Calculations on S2 Te1 Y2 (No. 139) with AM05 yield a calculated Eg^dir of 1.007 eV.